Computed values

Within r²SCAN, an unsupported nanowire of diameter 0.79 nm with its axis along [100], made of Mo-Al compound Mo$_3$Al (Pm$\bar{3}$n, cubic) (one 16-atom Al$_4$Mo$_{12}$ unit per period, alternative magnetic configuration with atomic moments totaling 2.57 μB, the largest 0.47 μB) (remark: magnetic here, unlike the bulk, perhaps spuriously) is found to have an energy per 16-atom cell relative to the spin state with moments of up to 0.46 μB summing to 2.46 μB of 0.003 eV.